DFT results

With r2SCAN, we obtain for RbCl2F in P4/mmm (remark: without LO-TO splitting) a highest Γ-point phonon frequency of 446 cm⁻¹.
With HSE06+D3, we obtain for Br<sub>2</sub>ClI in C2/m, No. 12 (+1.5% biaxial strain in the (001) plane) a theoretical min. direct gap of 2.295 eV, an energy difference ΔE with respect to the unstrained lattice of 0.601 meV atom⁻¹ and a half-trace of the in-plane stress tensor (compression negative) of 0.191 GPa.